At the hybrid DFT (HSE06) level, the Ba–vacancy complex (Ba_Hf–V_O) in m-HfO2 (remark: the host may rearrange around Ba_Hf–v_O(+2); a lower state of Ba_Hf–v_O(+2) may be missing; the host may rearrange around Ba_Hf(+1); a lower state of Ba_Hf(+1) may be missing) shows an association energy for Fermi level at the host's own trapped hole's level (energy cost of separating the pair) of 1.07 eV. At the r²SCAN with HSE06 band edges level, interstitial N in GaAlN2 (I-42d) (remark: further charges may be stable) shows a no. of unpaired e⁻ (charge +3) of 0.00, a no. of unpaired e⁻ (charge +2) of 1, a no. of unpaired e⁻ (charge +1) of 2, a no. of unpaired e⁻ (charge 0) of 1 and a no. of unpaired e⁻ (charge -1) of 0.00.